Computed values

Q: What does r²SCAN give for a Fe interstitial defect (Fe_i) in c-boron nitride?
A: The distance from the Fe atom to its nearest neighbour, B (charge +2) is 1.81 Å, the distance from the Fe atom to its nearest neighbour, B (charge +1) is 1.78 Å, the distance from the Fe atom to its nearest neighbour, B (charge 0) is 1.78 Å and the distance from the Fe atom to its nearest neighbour, N (charge -1) is 1.70 Å.